Computed values

1. ordered AlP0.2Sb0.8 in I-4: mTASK directionally averaged hole effective mass (harmonic mean) 0.296 m0
2. ordered ZrIBr0.5Cl0.5 in P1: vdW-DF3-opt1 ΔEf -1.49 eV/atom